{"compound": "TiVSi2", "space_group": "Immm", "method": "OFR2", "remark": "doubtful: it includes the strain energy of another functional's geometry", "formation energy [eV/atom]": -0.4}